formula, case, theory, remark, "oxidation energy of the stoichiometric interface (relative to O₂ at 0 K, uncorrected) [eV per O added]"
a shorted capacitor of polar (Pca21) Hf0.5Zr0.5O2 (111) between Rh(111) electrodes, "6 cation planes thick, ordered alloy, fcc Rh strained to fit the film, abrupt single-domain model, polarization counted from cubic fluorite, with 1/2 O added for each outermost cation at its top interface, polarized toward the top interface", r²SCAN+rVV10, not checked against measurements; includes any change in the interface's reconstruction, -2.61